RbAuH3 (space group I4/mmm) by r²SCAN (remark: doubtful) => average electron effective mass 0.37 mₑ
In2S2Te (space group I41md) by TASK => average electron effective mass 0.35 mₑ
Al₂TeSe₄ (space group I4/m, No. 87) by r²SCAN => average electron effective mass 0.72 mₑ
BeZnSnSiP4 (space group I-4) by PBEsol+D3(BJ) => average electron effective mass 0.30 mₑ
TiSi₂C₃ (space group P3m1, No. 156) by TM (remark: doubtful) => average electron effective mass 0.84 mₑ
CsAgHgSe₂ (space group I4̄m2, No. 119) by r²SCAN => average electron effective mass 0.15 mₑ
ordered Ba₂AsCl₀.₅Br₀.₅ (space group P2/m, No. 10) by HSE (remark: doubtful) => average electron effective mass 0.47 mₑ
Sc2YN3 (space group Pmmn) by r²SCAN (remark: doubtful) => average electron effective mass 0.22 mₑ
ordered Mg₀.₄Cd₀.₂Hg₀.₄Te (space group R3m, No. 160) by GGA-PBEsol => average electron effective mass 0.05 mₑ
TiOsAl₂ (space group F4̄3m, No. 216) by r²SCAN => average electron effective mass 0.37 mₑ
HfZr₂S₆ (space group C2/m, No. 12) by r2SCAN+D3(BJ)-ATM => average electron effective mass 0.62 mₑ
CsKHgTe (space group F4̄3m, No. 216) by mBJ => average electron effective mass 0.42 mₑ
K4InIBr4 (space group I4/m) by GGA-PBEsol => average electron effective mass 0.34 mₑ
MgCd₅Se₂Te₄ (space group P3m1, No. 156) by GGA-PBEsol => average electron effective mass 0.07 mₑ
Cd₂ZnTe₃ (space group Cmc2₁, No. 36) by DFT-LDA => average electron effective mass 0.05 mₑ
Na₂CuGaF₆ (space group C2/m, No. 12) by GGA-PBEsol => average electron effective mass 0.75 mₑ